Simulation summary

Compound; Symmetry; Case; Functional; Remark; Result; measured
Ge3SiO8; C2/m; Ga substituting for Si, 1 in 4; PBEsol; -; energy of substitution 4.23 eV; -
NiAl2; C2/m; (100) surface, 12.6 Å film; PBEsol; -; surface formation energy 1.61 J/m2; -
Ba2OI2; Ibam, orthorhombic; substitutional selenium impurity at the iodine site, x_Se = 12.5%; PBE; -; "lattice constant a 7.779 angstrom; cell parameter along the b axis 13.90 angstrom; c lattice constant 6.890 angstrom; average distance from the impurity site to the 10 nearest atoms 3.823 angstrom; change in average atomic volume -1.549 %"; -
Be3ZnO4; Amm2; neutral Be-on-Zn antisite, 32-atom cell; HSE06@PBE; -; "calculated maximum gap around the Fermi energy 5.833 eV; calculated highest occupied to lowest unoccupied eigenvalue gap 5.833 eV"; -
Al2VSc(110) slab; Pmmm, orthorhombic; t_film = 4.6 Å; PBEsol; -; average DOS within approximately ±0.2 eV of the Fermi level 0.910 states/eV per atom; -
lanthanum copper oxysulfide (LaCuOS); P-6m2, hexagonal; (11-20)-oriented surface, t_film = 8.0 Å; HSE06; -; electron affinity 1.41 eV; -
WMoS4; -; sheet; HSE06; -; electron affinity 4.00 eV; -
barium ferroniobate (Ba2FeNbO6); P4/mmm, tetragonal; -; PBEsol; not the ground state; "average DOS within approximately ±0.4 eV of the Fermi level 0.229 states/eV per atom; spin polarization P close to the Fermi level -37.01 %; largest atomic spin magnetic moment 3.314 Bohr magnetons"; -
ordered Hf0.75Zr0.25TeS0.25Se0.75; Cm, monoclinic; -; PBE+D3(BJ); -; average volume per atom 26.4 Å^3/atom; -
ordered Mg0.5Hg0.5Se; R3m, rhombohedral; -; HSE06@PBE; -; calculated band-gap energy 1.06 eV; -
ordered Hf0.5Ti0.5NCl; P21/m, monoclinic; -; PBE+D3(BJ); -; incompressibility 45 GPa; -
B3P2As; I-4m2, tetragonal; neutral boron vacancy (next to 2 As and 2 P), 30 atoms per supercell, pure elements as reference; AM05; doubtful: it includes the strain energy of another functional's geometry; formation enthalpy 3.06 eV; -
AlRuTi2(110) slab; P4/mmm, tetragonal; t_film = 6.6 Å; PBEsol; -; work function φ 4.58 eV; -
Cr4S3OBr4; -; sheet; rev-vdW-DF2; doubtful: it includes the strain energy of another functional's geometry; mixing enthalpy ΔH_mix with respect to CrSBr and CrOBr in the same 2D structure 70.16 meV per atom; -
WMoTe4; P-6m2; neutral H interstitial, 24-atom cell, from the pure elements; PET-OMat-S (machine-learned potential); doubtful: it includes the strain energy of another functional's geometry; formation enthalpy 0.27 eV; -
La3Al11; Immm; -; SCAN; -; average DOS within approximately ±0.4 eV of the Fermi level 0.351 states/eV per atom; -
PtPd3Ni2Si3; Amm2; -; PBEsol; without LO-TO splitting; highest Γ-point phonon frequency 405 cm^-1; -
stannic sulfide (SnS2); Pa-3, cubic; -; optB88-vdW; -; ΔHf -0.28 eV/atom; SnS2 (hexagonal, P-3m1): formation enthalpy -153.6 kJ/mol (298.15 K)
InGaAlAs3; P63mc; (10-10) surface, 10.6 Å film; MACE-MPA-0 (machine-learned potential); -; surface formation energy 0.47 J/m2; -
KNaAu4; P63mc; -; PBE+D3; doubtful: it includes the strain energy of another functional's geometry; ΔHf -0.16 eV/atom; -
SiGe; P-6m2; -; HSE06@PBE; -; calculated band-gap energy 0.87 eV; Si0.5Ge0.5 (alloy, amorphous): optical gap 1.43 eV (film, hydrogenated a-Si,Ge:H, about 50 at.% Ge, magnetron sputtered, Tauc plot)
PtIn2; Fm-3m; Sn substituting for In, 1 in 16; PET-OMAD-S (machine-learned potential); -; energy of substitution -0.19 eV; -
barium calcium tungsten oxide (Ba2CaWO6); I4/m, tetragonal; neutral interstitial fluorine, 30 atoms per supercell; r2SCAN; -; "total spin magnetic moment of the cell 1 Bohr magnetons; largest atomic spin magnetic moment 0.467 Bohr magnetons"; -
ordered BaGe0.5Si0.5(010) slab; Amm2, orthorhombic; t_film = 7.5 Å; AM05; doubtful: it includes the strain energy of another functional's geometry; surface formation energy 0.96 J/m2; -